DFT results

amorphous HfO2 after 7.5 per nm² O-to-2 F replacements on the bare surface, recoil ejection of HfF5 from the surface, 16.5 eV outward recoil normal to the surface applied to all of HfF5 including shared ligands, one trajectory, 2 Hf-F and 4 F-Hf bonds to the surface, Hf 1.82 Å below the highest atom, A = 1.19 nm², T = 0 K; r²SCAN molecular dynamics (remark: may be off, as the trajectory didn't conserve energy well; a learned potential made the glass); mag. moment on the HfF5 (atomic spheres, 15.78 fs) 0.00 μB; mag. moment on the HfF5 (atomic spheres, 31.91 fs) 0.00 μB; mag. moment on the HfF5 (atomic spheres, 50.57 fs) 0.00 μB; mag. moment on the HfF5 (atomic spheres, 73.06 fs) 0.00 μB; mag. moment on the HfF5 (atomic spheres, 95.57 fs) 0.00 μB; mag. moment on the HfF5 (atomic spheres, 118.37 fs) 0.00 μB